- N2S3Cl2 (space group P21), sheet, 3 layers: HSE06+D3 effective mass of electrons 1.02 m_0